First-principles data

1. hydroxylated monoclinic HfO2(-111) surface (2.3 terminal OH/nm², 2.3 bridging OH/nm²), C atom (bonded to 2 H, C and Al; C-C 1.54 Å, C-Al 2.01 Å) of intact adsorbed AlEt3, coverage 0.76 × 10¹⁴ cm⁻²: r²SCAN+rVV10 (remark: a bond of the surface opens) bond length C-H 1.10 Å, height above the adsorbate-free surface's top heavy atom 1.0 Å